SrMgGe (space group Pnma), (100) surface, 3.9 Å film | HSE06 (remark: doubtful) | work function φ: 3.15 eV